First-principles data

optB88-vdW predicts that cubic perovskite BaRuO3 has a calculated VBM–CBM gap of 0.00 eV.
LDA predicts that CaCuIn2 (Cmcm, orthorhombic) has a near-Fermi-level density of states (DOS, window half-width ≈ 0.2 eV) of 0.322 states/eV per atom.
LDA gives the (010) surface of Ag2Zn2TeO6 (C2/m) (9.2 Å film) a CBM depth below vacuum of 4.67 eV.
r2SCAN predicts that the (110) surface of TaNbGe4 (C2/m) (9.4 Å film) has a mean NN distance of 2.682 Å, a film thickness (nucleus to nucleus) of 8.148 Å and a minimum nearest-neighbour distance of 2.613 Å.
r2SCAN predicts that a (101)-oriented WRu3Al2 surface (P4/mmm, tetragonal) (thickness t = 11.4 Å) has a near-Fermi-level density of states (DOS, window half-width ≈ 0.2 eV) of 0.583 states/eV per atom.
rVV10 gives a neutral Se vacancy (site 1 of 5) in In2Ga2Se5Te (P1) (30-atom cell) a calculated largest gap near E_F of 0.532 eV and a calculated electronic gap between occupied and empty levels of 0.532 eV.
r2SCAN predicts that a (100)-oriented Pb4SnTe5 surface (I4/mmm, tetragonal) (thickness t = 9.1 Å) has an ionization energy of 4.67 eV.
PET-OMAD-S (machine-learned potential) gives Cd2SnSe4 (I-4, tetragonal) an elastic stiffness constant C44 of 19.13 GPa, a Poisson's ratio from the Hill-averaged bulk and shear moduli of 0.286, a v_L (polycrystal) of 2.983 km/s, a polycrystalline transverse sound velocity of 1.633 km/s and a Debye characteristic temperature from elastic data of 179.2 K.
r2SCAN+D3(BJ)-ATM gives Cd substituting for Ga in a sheet of GaSF (1 in 12) a total magnetic moment per cell of 1 μ_B and a largest local magnetic moment (spin contribution) of 0.228 μ_B.
r2SCAN predicts that a (010)-oriented Y3RhPd2InSn2 surface (Amm2, orthorhombic) (thickness t = 13.3 Å) has a mean NN distance of 2.824 Å, a film thickness (nucleus to nucleus) of 11.56 Å and a minimum nearest-neighbour distance of 2.706 Å.
r2SCAN predicts that a (010) film of Cd4ZnS5 (about 10 Å thick ({110} on the underlying cubic axes), with Te for the outermost S) has a CBM depth below vacuum of 3.78 eV.
As measured, undoped TiS2 (C6, P-3m1) has an optical gap of 0.7 eV (298 K, Ti1+xS2, x near 0). r2SCAN+rVV10 predicts that a Si substitutional on S in 1T-TiS2 (1 out of 18) has a calculated largest gap near E_F of 0.257 eV and a calculated electronic gap between occupied and empty levels of 0.000 eV.